Within r2SCAN+rVV10, the etch step (*Ge)GeH3 + *Ge-H → *Ge + *Ge + GeH4(g) (GeH4 leaving, with a neighbour's H; once the site has reacted with 2 H2) on H-terminated Si0.5Ge0.5(100)-(2×1) with one H per dimer atom (simulation cell of 1.22 nm²) (remark: one random arrangement of the alloy) is found to have a zero-point correction to the activation barrier of -0.10 eV.

Within r2SCAN+rVV10, the reaction O-H* + BCl3 + NH3 → O-BCl2* + NH3·HCl (first ligand exchange) on α-cristobalite SiO2(101) at a hydroxyl coverage of 4.9 nm⁻² (one OH per silanol Si) (in-plane supercell area of 1.63 nm²) (remark: the saddle covers only a later part of the step) is found to have a zero-point correction to the activation barrier (from the start of the path) of -0.01 eV and a ΔZPE (separated reactants → transition state) of 0.19 eV.